DFT results

formula & case & method & remark & result \\
\hline
gas-phase reaction MoCl5 + NH3 → MoCl4(NH2) + HCl & - & ωB97M-V//PBE0-D3(BJ) & not checked against measurements; the barrier from the reactants' complex may be much higher & one-step barrier height in enthalpy at 298 K with respect to the free reactants 21.1 kJ mol⁻¹; Δ‡G (one step, 298 K, 1 bar, from separated reactants) 65 kJ mol⁻¹; Δ‡G (one step, 500 K, 1 bar, from separated reactants) 96 kJ mol⁻¹; Δ‡G (one step, 700 K, 1 bar, from separated reactants) 127 kJ mol⁻¹ \\
the gas-phase reaction Ru(allyl)2(cod) + NH3 → Ru(allyl)(NH2)(cod) + propene & cod: 1,5-cyclooctadiene & ωB97M(2)//PBE0-D3(BJ) & not checked against measurements; the barrier from the reactants' complex may be much higher & one-step barrier height in enthalpy at 298 K with respect to the free reactants 169.4 kJ mol⁻¹ \\
the gas-phase reaction InH2(NiPr2) → InH2(NHiPr) + propene & - & r2SCAN-D4//PBE0-D3(BJ) & not checked against measurements & H$_{TS}$ − H$_{reactants}$ at 298 K, single step 246.7 kJ mol⁻¹ \\
gas-phase reaction Ga(NEtMe)3 + H2O → Ga(NEtMe)2(OH) + HNEtMe & - & ωB97M(2)//PBE0-D3(BJ) & not checked against measurements; the reactants first form a complex; the barrier from the reactants' complex may be much higher & one-step barrier height in enthalpy at 298 K with respect to the free reactants -24.9 kJ mol⁻¹ \\